At the r²SCAN level, RbYO2 (rubidium yttrium oxide) (space group R-3m, no. 166) shows a Rb-site Vzz of -12.7 ×10²¹ V/m², a (Vxx − Vyy)/Vzz at the Rb site of 0.00, a Rb quadrupolar coupling constant CQ (absolute value) of 41.1 MHz, a highest nuclear quadrupole resonance frequency of rubidium of 20.5 MHz, an Y-site Vzz of 8.98 ×10²¹ V/m² and a (Vxx − Vyy)/Vzz at the Y site of 0.00.
According to r²SCAN, intermetallic URhGa (space group P-62m, no. 189) has a Ga-site Vzz of -5.24 ×10²¹ V/m², a (Vxx − Vyy)/Vzz at the Ga site of 0.08, a Ga quadrupolar coupling constant CQ (absolute value) of 21.7 MHz and a highest nuclear quadrupole resonance frequency of gallium of 10.8 MHz.
At the r2SCAN+U level, Ca2MnSbO6 (space group P21/m, no. 11) shows a Mn-site Vzz of -2.18 ×10²¹ V/m², a (Vxx − Vyy)/Vzz at the Mn site of 0.09, a Mn quadrupolar coupling constant CQ (absolute value) of 17.4 MHz, a highest nuclear quadrupole resonance frequency of manganese of 5.20 MHz, a Sb-site Vzz of -12.0 ×10²¹ V/m² and a (Vxx − Vyy)/Vzz at the Sb site of 0.82.
At the r2SCAN+rVV10 level, Sn3Se (tin selenide) (space group Pmm2, no. 25) shows a Se-site Vzz of 3.34 ×10²¹ V/m² and a (Vxx − Vyy)/Vzz at the Se site of 0.64.
According to r²SCAN, intermetallic Ba2Pd6AuBi (space group R-3, no. 148) has a Ba-site Vzz of -10.7 ×10²¹ V/m², a (Vxx − Vyy)/Vzz at the Ba site of 0.00, a Ba quadrupolar coupling constant CQ (absolute value) of 60.9 MHz, a highest nuclear quadrupole resonance frequency of barium of 30.4 MHz, a Pd-site Vzz of 10.1 ×10²¹ V/m² and a (Vxx − Vyy)/Vzz at the Pd site of 0.23.
According to r²SCAN, CuInZrSe2S (space group Cmcm, no. 63) has a Cu-site Vzz of 1.74 ×10²¹ V/m², a (Vxx − Vyy)/Vzz at the Cu site of 0.52, a Cu quadrupolar coupling constant CQ (absolute value) of 9.25 MHz, a highest nuclear quadrupole resonance frequency of copper of 4.83 MHz, an In-site Vzz of 1.08 ×10²¹ V/m² and a (Vxx − Vyy)/Vzz at the In site of 0.44.
According to r2SCAN+U, Ba2Ti2F11 (space group P3221) has a Ti-site Vzz of -3.02 ×10²¹ V/m², a (Vxx − Vyy)/Vzz at the Ti site of 0.96, a Ti quadrupolar coupling constant CQ (absolute value) of 18.0 MHz and a highest nuclear quadrupole resonance frequency of titanium of 3.49 MHz.
According to r²SCAN, Zr3GeO8 (space group I-42m) has a Ge-site Vzz of 4.90 ×10²¹ V/m², a (Vxx − Vyy)/Vzz at the Ge site of 0.00, a Ge quadrupolar coupling constant CQ (absolute value) of 23.2 MHz and a highest nuclear quadrupole resonance frequency of germanium of 3.87 MHz.
At the r²SCAN level, LaY7O12 (lanthanum yttrium oxide) (space group I212121, no. 24) shows a La-site Vzz of -17.0 ×10²¹ V/m², a (Vxx − Vyy)/Vzz at the La site of 0.71, a La quadrupolar coupling constant CQ (absolute value) of 84.7 MHz and a highest nuclear quadrupole resonance frequency of lanthanum of 17.2 MHz.
According to r²SCAN, Tl2AgF6 (space group P42/mnm) has a Tl-site Vzz of 10.1 ×10²¹ V/m², a (Vxx − Vyy)/Vzz at the Tl site of 0.00, an Ag-site Vzz of 2.45 ×10²¹ V/m² and a (Vxx − Vyy)/Vzz at the Ag site of 0.29.
According to r²SCAN, NbO2 (niobium oxide) (space group P21/c, no. 14) has a Nb-site Vzz of -3.09 ×10²¹ V/m², a (Vxx − Vyy)/Vzz at the Nb site of 0.51, a Nb quadrupolar coupling constant CQ (absolute value) of 23.9 MHz and a highest nuclear quadrupole resonance frequency of niobium of 3.90 MHz.
According to r²SCAN, K2RhN2 (potassium rhodium nitride) (space group P-3m1, no. 164) has a N-site Vzz of 0.53 ×10²¹ V/m², a (Vxx − Vyy)/Vzz at the N site of 0.00, a N quadrupolar coupling constant CQ (absolute value) of 0.260 MHz and a highest nuclear quadrupole resonance frequency of nitrogen of 0.195 MHz.
At the r²SCAN level, Eu3S4 (space group I-43d) shows a S-site Vzz of 0.13 ×10²¹ V/m², a (Vxx − Vyy)/Vzz at the S site of 0.00, a S quadrupolar coupling constant CQ (absolute value) of 0.222 MHz and a highest nuclear quadrupole resonance frequency of sulfur of 0.111 MHz.
According to r²SCAN, Sc2AlSi2 (space group C2/m) has an Al-site Vzz of 0.94 ×10²¹ V/m², a (Vxx − Vyy)/Vzz at the Al site of 0.72, an Al quadrupolar coupling constant CQ (absolute value) of 3.32 MHz and a highest nuclear quadrupole resonance frequency of aluminum of 0.920 MHz.
According to r²SCAN, intermetallic TaNi4Au (space group F-43m, no. 216) has a Ta-site Vzz of 0.00 ×10²¹ V/m², a Ni-site Vzz of -3.53 ×10²¹ V/m², a (Vxx − Vyy)/Vzz at the Ni site of 0.00, a Ni quadrupolar coupling constant CQ (absolute value) of 13.8 MHz, a highest nuclear quadrupole resonance frequency of nickel of 6.92 MHz and an Au-site Vzz of 0.00 ×10²¹ V/m².
At the r²SCAN level, intermetallic MgAg2Ga2 (space group R-3m, no. 166) shows a Ga-site Vzz of 3.41 ×10²¹ V/m², a (Vxx − Vyy)/Vzz at the Ga site of 0.00, a Ga quadrupolar coupling constant CQ (absolute value) of 14.1 MHz and a highest nuclear quadrupole resonance frequency of gallium of 7.05 MHz.
According to r2SCAN+rVV10, Cs6SI4 (space group R-3c, no. 167) has a Cs-site Vzz of -7.37 ×10²¹ V/m², a (Vxx − Vyy)/Vzz at the Cs site of 0.42, a Cs quadrupolar coupling constant CQ (absolute value) of 0.611 MHz, a highest nuclear quadrupole resonance frequency of cesium of 0.129 MHz, a S-site Vzz of -0.069 ×10²¹ V/m² and a (Vxx − Vyy)/Vzz at the S site of 0.00.
At the r²SCAN level, Ag9In2Bi (space group P4/mmm) shows an In-site Vzz of -1.80 ×10²¹ V/m², a (Vxx − Vyy)/Vzz at the In site of 0.00, an In quadrupolar coupling constant CQ (absolute value) of 33.6 MHz, a highest nuclear quadrupole resonance frequency of indium of 5.59 MHz, a Bi-site Vzz of 14.2 ×10²¹ V/m² and a (Vxx − Vyy)/Vzz at the Bi site of 0.00.
According to r²SCAN, intermetallic Sc4Ni2RhCu (space group R-3m, no. 166) has a Ni-site Vzz of -0.61 ×10²¹ V/m², a (Vxx − Vyy)/Vzz at the Ni site of 0.00, a Ni quadrupolar coupling constant CQ (absolute value) of 2.38 MHz, a highest nuclear quadrupole resonance frequency of nickel of 1.19 MHz, a Cu-site Vzz of 0.11 ×10²¹ V/m² and a (Vxx − Vyy)/Vzz at the Cu site of 0.00.
At the r2SCAN+U level, SrZnNi2F8 (space group Cmmm) shows a Sr-site Vzz of 6.26 ×10²¹ V/m², a (Vxx − Vyy)/Vzz at the Sr site of 0.43, a Sr quadrupolar coupling constant CQ (absolute value) of 46.2 MHz, a highest nuclear quadrupole resonance frequency of strontium of 7.58 MHz, a Zn-site Vzz of 3.49 ×10²¹ V/m² and a (Vxx − Vyy)/Vzz at the Zn site of 0.66.
According to r²SCAN, intermetallic ZrTi3Zn (space group Cmcm, no. 63) has a Zr-site Vzz of 0.97 ×10²¹ V/m², a (Vxx − Vyy)/Vzz at the Zr site of 0.07, a Zr quadrupolar coupling constant CQ (absolute value) of 4.14 MHz, a highest nuclear quadrupole resonance frequency of zirconium of 1.24 MHz, a Zn-site Vzz of 1.41 ×10²¹ V/m² and a (Vxx − Vyy)/Vzz at the Zn site of 0.28.
According to r2SCAN+rVV10, Ag(O2)F (space group P21) has an Ag-site Vzz of -6.22 ×10²¹ V/m², a (Vxx − Vyy)/Vzz at the Ag site of 0.89, a F-site Vzz of -7.68 ×10²¹ V/m² and a (Vxx − Vyy)/Vzz at the F site of 0.69.
According to r²SCAN, intermetallic ZrAuZnSn (space group Pmmm, no. 47) has a Zr-site Vzz of 2.00 ×10²¹ V/m², a (Vxx − Vyy)/Vzz at the Zr site of 0.65, a Zr quadrupolar coupling constant CQ (absolute value) of 8.53 MHz, a highest nuclear quadrupole resonance frequency of zirconium of 2.39 MHz, a Zn-site Vzz of 3.89 ×10²¹ V/m² and a (Vxx − Vyy)/Vzz at the Zn site of 0.51.
According to r²SCAN, Ba3Mg4In4 (space group Immm) has a Mg-site Vzz of -0.48 ×10²¹ V/m², a (Vxx − Vyy)/Vzz at the Mg site of 0.32, a Mg quadrupolar coupling constant CQ (absolute value) of 2.33 MHz and a highest nuclear quadrupole resonance frequency of magnesium of 0.685 MHz.